* an adatom of O on the Se face on free-standing monolayer MoSSe (Janus 2H): rev-vdW-DF2 (remark: not checked against measurements) formation energy when neutral (from O2 gas) 0.27 eV
* GaF3(01-12) at its sixfold site, reaction Ga(CH3)2* + F* → Ga vacancy + GaF(CH3)2(g) at a top Ga atom (originally bonded to 6 F), 2.01 nm² cell: HSE06-D3(BJ)//r2SCAN+rVV10 (remark: not checked against measurements; a state may be metastable) desorption energy of the etch product 3.15 eV
* silanol-terminated SiO2(101) in the α-cristobalite structure, α_OH = 4.9 OH/nm² (single silanols only), reaction O-SiH(NMe2)2* + H → O-SiH(NMe2)(NMeCH2)* + H2 (hydrogen abstraction by a radical; following O-H* + SiH(NMe2)3 → O-SiH(NMe2)2* + HNMe2; the grafted Si is bonded to one O of the surface), surface cell area 1.63 nm²: ωB97M-V//r2SCAN+rVV10 with a CCSD(T) cluster correction (remark: not checked against measurements) adsorption energy before reaction (negative if bound) 0.07 eV, reaction energy (from the separated reactants to the separated products) -0.34 eV, reaction energy (from the separated reactants to the adsorbed products, before desorption) -0.38 eV, desorption energy of the gaseous product 0.04 eV
* aqueous cleavage of the Sn-O bond of Sn(OH)3-OSn(OH)2CH3 (a cluster model of a tin-oxo resist) by water, microsolvated by 3 additional waters, hydrolysis in pure water: r2SCAN-D4/SMD//B3LYP-D4 (remark: this method missed its lab check; the metal has fewer neighbors than in many solids, so may react far more easily than its film; the metal may hold too few waters; ωB97M-V's barriers on metals are below measured ones; forms with a further bridge, which can be much lower, were left out) Gibbs energy barrier at 25 °C (largest rise from the reactants or any minimum reached first) 39.9 kJ/mol, log10 of the Eyring rate per bond in s⁻¹ (25 °C, in pure water) 5.8
* B4 zinc(II) oxide, carbon at the oxygen position: r²SCAN distance from the C atom to its nearest neighbour, Zn (charge 0) 1.97 Å, displacement of the C atom from the lattice site (charge 0) 0.04 Å, distance from the C atom to its nearest neighbour, Zn (charge -1) 1.94 Å, displacement of the C atom from the lattice site (charge -1) 0.03 Å
* α-aluminium oxide [R-3c, No. 167], tungsten in an interstitial position: DD-RSH-CAM (remark: a lower state may be missing; this method missed its lab check) highest stable charge 6 e, lowest stable charge -2 e
* monoclinic As2Se3 [P21/c], interstitial Ru: r2SCAN+rVV10 distance from the Ru atom to its nearest neighbour, Se (charge +2) 2.51 Å, distance from the Ru atom to its nearest neighbour, Se (charge +1) 2.50 Å, distance from the Ru atom to its nearest neighbour, As (charge 0) 2.36 Å, distance from the Ru atom to its nearest neighbour, As (charge -1) 2.36 Å, distance from the Ru atom to its nearest neighbour, As (charge -2) 2.32 Å
* amorphous mixed oxide of indium, gallium and zinc in the atomic proportions 4:2:3, O atom (of a hydroxyl; neighbours Zn at 1.98 Å (which has 4 O), Zn at 2.05 Å (4 O), Zn at 2.06 Å (4 O); H at 0.989 Å; 0.99 Å from the defect) at interstitial H (charge +1; as a hydroxyl; nearest metals Zn at 2.3 Å, Zn at 2.4 Å, Zn at 2.8 Å, In at 2.9 Å and Zn at 2.9 Å): LAK ΔSCF on r2SCAN geometries (remark: a learned potential made the glass; without the cell's charged background, about 0.2 eV higher per unit of positive charge) core-level O 1s binding-energy shift (relative to its element's mean in the defect-free film) 1.51 eV
* Pd adatom on freestanding monolayer 1T-SnS2: HSE06 (remark: such sites, shapes and spins missed their lab check) height of the Pd atom above the sheet's outer atomic plane (charge +1) 0.33 Å, Bader charge of the Pd atom (charge +1) 0.20 e, net spin moment (charge 0) 0.0 μB, distance from the Pd atom to its nearest neighbour, S (charge 0) 2.36 Å, height of the Pd atom above the sheet's outer atomic plane (charge 0) 0.35 Å, Bader charge of the Pd atom (charge 0) 0.03 e
* ligand-exchange pathway from Ir(CH2CHCH2)(CO)3 + SiH2Cl2 to IrCl(CO)3 + SiH2ClCH2CHCH2 in the gas phase: transition-state theory with Eckart tunneling on r2SCAN-D4//ωB97X-D3(BJ) (remark: not checked against measurements; part of the path wasn't followed, so the barrier may be higher) log10 of the rate constant in cm³ molecule⁻¹ s⁻¹ (100 °C, high-pressure limit) -31.8, log10 of the rate constant in cm³ molecule⁻¹ s⁻¹ (200 °C, high-pressure limit) -28.3, log10 of the rate constant in cm³ molecule⁻¹ s⁻¹ (300 °C, high-pressure limit) -26.0, log10 of the rate constant in cm³ molecule⁻¹ s⁻¹ (400 °C, high-pressure limit) -24.4
* wurtzite AlN with Nd on 25% of the cation sites, stress-free, one quasi-random Al36Nd12N48 cell: r²SCAN (remark: the same calculation in r2SCAN+rVV10 missed its lab check) electromechanical coupling kt² 5.2 %
* Mg2Tl [P-62m], r2SCAN structure: r2SCAN + Boltzmann transport with a constant mean free path (remark: this method missed its lab check) apparent carrier density from the size of the mean Hall coefficient at 295 K 5.23 ×10²² cm⁻³, Hall mobility at 295 K per nm of mean free path 0.751 cm²/(V s)
* gaseous W(iPr)Cl5, name: pentachloro(isopropyl)tungsten: r2SCAN-D4//ωB97X-D3(BJ) (remark: not checked against measurements) vertical ionization energy 9.20 eV, adiabatic ionization energy (the cation is rearranged) 7.21 eV, vertical electron affinity 3.07 eV, adiabatic electron affinity 3.43 eV, anion vertical detachment energy 3.56 eV
* gold (Au) [Fm-3m, No. 225], isolated [111] nanowire with a diameter of 0.47 nm, made, temperature 300 K, axial current flow, 7 atoms in the 1D unit cell: r²SCAN (remark: not checked against measurements; very sensitive to the Fermi level) ballistic conductance (Fermi level shifted by -0.2 eV) 1.84 G₀, ballistic conductance (Fermi level shifted by -0.1 eV) 1.99 G₀, ballistic conductance (Fermi level shifted by +0.1 eV) 0.915 G₀, ballistic conductance (Fermi level shifted by +0.2 eV) 0.0780 G₀
* bare W(110), reaction AlMe2(OiPr) → AlMe(OiPr)* + Me* (AlMe2(OiPr) = isopropoxodimethylaluminium), 1.13 nm² cell, gas at 10 Pa: transition-state theory on rev-vdW-DF2//r2SCAN+rVV10 (remark: this method missed its lab check on sticking probabilities; an unconfirmed saddle; the product can fall back, so it assumes a further step that takes 1 s; with estimated vibrations) log10 of the net rate per site in s⁻¹, ignoring competing reactions (150 °C) 4.3, log10 of the net rate per site in s⁻¹, ignoring competing reactions (250 °C) 3.9, log10 of the net rate per site in s⁻¹, ignoring competing reactions (350 °C) 3.4, log10 of the net rate per site in s⁻¹, ignoring competing reactions (450 °C) 3.0
* amorphous In-Ga-Zn oxide (In:Ga:Zn = 2:3:1), In atom (bonded to 5 O at 2.01 to 2.32 Å), defect-free, quenched sample 1: r²SCAN (remark: such values missed their lab check, which had only other elements; a learned potential made the glass) quadrupole coupling C_Q of ¹¹⁵In -226 MHz, field-gradient asymmetry η 0.62